First-principles data

IrSn in P-3m1, Pb substituting for Ir, 1 in 18 by PBEsol => density of electronic states g(E) within roughly 0.4 eV on either side of the Fermi level 0.444 states/eV per atom
Y4ScS4 in No. 87 by r2SCAN+SOC => density of electronic states g(E) within roughly 0.4 eV on either side of the Fermi level 0.559 states/eV per atom